| compound | case | functional | remark | result |
|---|---|---|---|---|
| H interstitial defect in amorphous InGaZnO$_4$, cooling rate = 270 K/ps | - | DD-PBE0 | a learned potential made the glass; leaves out levels buried in the valence band | σ of the occupied KS level of H over sites, charge -1 0.22 eV |
| bare Ru(0001) | reaction HfCl4 → HfCl3* + Cl* at a full inhibitor layer of butanethiol (bound by BuSH → C4H9S* + ½ H2; 5.7 per nm²), less one molecule per cell,, 1.57 nm² cell | r2SCAN+rVV10 | not checked against measurements; the top may be a constrained point on the way into the layer | E$_{TS}$ − E(separated reactants) 0.18 eV; shift of the transition-state energy by the inhibitor, inhibited less uninhibited surface, each at its best site 3.00 eV |
| low quartz (SiO$_2$) | interstitial Fe, charge +1, spin 3/2, about C2 symmetry, nucleus: O with 2 Si at 1.61 to 1.63 Å, 2.95 Å from the atom with the most spin, mean of 2 alike | DFT-HSE06 | - | isotropic part of the ¹⁷O hyperfine tensor 1.01 MHz; ¹⁷O dipolar hyperfine coupling T (A∥ = a$_{iso}$ + 2T) -0.44 MHz; quadrupolar coupling constant χ of oxygen-17 -5.42 MHz; EFG asymmetry parameter η 0.33; spin density integrated over the atom's Voronoi cell 0.000 electrons; PAW-sphere p spin population of the atom 0.001 electrons |
| m-HfO$_2$ | La atom occupying a Hf lattice site neighboring a vacant O site, charge 0, spin 1/2, on the O site with 3 Hf at a mean 2.08 Å, about C1 symmetry, nucleus: O with 4 Hf at 2.15 to 2.29 Å, 2.17 Å from the atom with the most spin | PBEsol on HSE06 geometries | - | isotropic part of the ¹⁷O hyperfine tensor -15.9 MHz; ¹⁷O dipolar hyperfine coupling T (A∥ = a$_{iso}$ + 2T) -4.97 MHz; quadrupolar coupling constant χ of oxygen-17 0.56 MHz; spin density integrated over the atom's Voronoi cell 0.082 electrons |